DFT results

Y2InAlN4 in Pm, neutral Al vacancy, 32-atom cell; HISS; calculated widest gap in the density of states around E_F: 1.839 eV; calculated gap between the highest occupied and lowest unoccupied levels: 1.839 eV; M_tot per cell: 3 μB; maximum spin magnetic moment on a single atom: 0.730 μB
Nb₃Se in Pm3̄n; r2SCAN meta-GGA; Poisson's ratio ν_H in the Hill approximation: 0.297; longitudinal acoustic velocity (polycrystalline average): 5.656 km s⁻¹; polycrystalline shear wave velocity: 3.037 km s⁻¹; elastic Debye temperature θ_D: 393.2 K
MnFeGa₁₂ in Amm2, substitutional zinc on the gallium site (next to 1 Fe and 10 Ga), 1 out of 24; PET-MAD-S 1.6 (machine-learned potential) (remark: doubtful: the cells may differ in a second way, such as a distortion that only some of them made, so their differences needn't come from the stated change); energy of substitution: -0.31 eV
TiRu₄Ge₃ (1 0 0) in I4/mmm, t_film = 8.5 Å; r2SCAN+SOC (remark: doubtful: it includes the strain energy of another functional's geometry); γ_surf: 1.63 J/m2
KAgF₅, (100)-oriented slab, slab thickness of about 13 Å, surface indexed in the ordered cell; DFT (PBEsol); mean density of states in a window of roughly ±0.2 eV centred on E_F: 0.074 states/eV per atom
ordered Sn₀.₂₅Ge₀.₇₅Se₀.₈₇₅Te₀.₁₂₅ in Pm, neutral vacancy on the selenium sublattice (site 4 of 7), simulation box of 32 atoms; r2SCAN+rVV10; average outward displacement of the defect's nearest neighbors: -0.400 Å; largest atomic shift in the host crystal: 0.486 Å
InSn (112̄0) in P6̄m2, t_film = 4.9 Å; DFT-LDA (remark: doubtful: the cells may differ in a second way, such as a distortion that only some of them made, so their differences needn't come from the stated change); work function: 4.04 eV
Ru₂CoCuAl₂ in P4/mmm; optB86b-vdW (remark: doubtful: it includes the strain energy of another functional's geometry); formation energy per atom: -0.23 eV/atom
FeCo₈Ni in Pm; GAM; mean density of states in a window of roughly ±0.4 eV centred on E_F: 0.980 states/eV per atom; spin polarization P close to the Fermi level: -73.32 %; maximum spin magnetic moment on a single atom: 2.692 μB
CrAuF₆ in R3̄; TM; maximum spin magnetic moment on a single atom: 2.334 μB
Tl₃PO₄ in P6₃; HSE06 hybrid DFT; calculated widest gap in the density of states around E_F: 3.454 eV; calculated gap between the highest occupied and lowest unoccupied levels: 3.454 eV
ordered Mg₀.₂Cd₀.₄Zn₀.₄S (1 0 0) in Imm2, t_film = 7.9 Å; DFT (PBEsol); γ_surf: 0.48 J/m2